Within HSE, CsKSn₂O₃ in R3̄m is found to have a V/N of 24 A^3/atom.
Ca₅V₃O₁₃ in P1 was studied in r2SCAN+rVV10, where its V/N equals 13 A^3/atom.
Re5CoN2 in Pmm2 was studied in r²SCAN, where its V/N equals 12 A^3/atom.
Sm₅Ag₈In₃ in Pm3̄m was studied in r²SCAN, where its V/N equals 23 A^3/atom.